{"formula": "fcc Ir Σ13(320)/[001] STGB", "xc": "r²SCAN", "minimum Ir-Ir distance [Å]": 2.40}